We ran transition-state theory on RPBE//r2SCAN+rVV10 on the reaction AlCl3 → AlCl2* + Cl* (dissociative adsorption) on bare Si(100)-p(2×2) with asymmetric dimers (cell area 1.18 nm²) (remark: r2SCAN+rVV10 missed its lab check on barriers; a lower path may exist; the saddle may be that of another motion) and found that its log10 k for the surface reaction of the adsorbed reactant (k in s⁻¹, 100 °C) is 6.9, its log10 k for the surface reaction of the adsorbed reactant (k in s⁻¹, 200 °C) is 8.1, its log10 k for the surface reaction of the adsorbed reactant (k in s⁻¹, 300 °C) is 8.9 and its log10 k for the surface reaction of the adsorbed reactant (k in s⁻¹, 400 °C) is 9.5.
When the reaction AlCl3(g) → AlCl2* + Cl* (dissociative adsorption) at two bonded surface atoms (bare Ge and bare Ge) on otherwise H-covered Ge(110) (1.36 nm² cell) is calculated with transition-state theory on HSE06-D3(BJ)//r2SCAN+rVV10 (remark: r2SCAN+rVV10 missed its lab check on barriers), the log10 k (s⁻¹) for barrier crossing from the adsorbed state, 300 °C is 10.9, the log10 k (s⁻¹) for barrier crossing from the adsorbed state, 400 °C is 11.2 and the log10 k (s⁻¹) for barrier crossing from the adsorbed state, 500 °C is 11.4.
We ran transition-state theory on HSE06-D3(BJ)//r2SCAN+rVV10 on the reaction O-H* + ZnEt2 → O-ZnEt* + C2H6 (first ligand exchange) on α-cristobalite SiO2(101) with 2.4 OSiMe3 and 2.4 OH per nm² (1.63 nm² cell) (remark: r2SCAN+rVV10 missed its lab check on barriers) and found that its log10 k for the surface reaction of the adsorbed reactant (k in s⁻¹, 300 °C) is 4.9 and its log10 k for the surface reaction of the adsorbed reactant (k in s⁻¹, 400 °C) is 5.9.
When the etch step (*N)2(*NH)Si(CF3) + HCl(g) → (*N)2(*NH)SiCl + CHF3(g) (HCl replacing CF3) on β-Si3N4(0001) with 6.0 NH2 and 6.0 NH per nm² (1.50 nm² cell) is calculated with transition-state theory on HSE06-D3(BJ)//r2SCAN+rVV10 with a ωB97M-V cluster correction (remark: r2SCAN+rVV10 missed its lab check on barriers; a higher saddle may lie on the way; a proton is already shared or passed in the adsorbed state), the log₁₀ of the surface reaction rate constant k (s⁻¹) from the adsorbed state at 25 °C is -38.5, the log₁₀ of the surface reaction rate constant k (s⁻¹) from the adsorbed state at 250 °C is -16.0 and the log₁₀ of the surface reaction rate constant k (s⁻¹) from the adsorbed state at 600 °C is -3.9.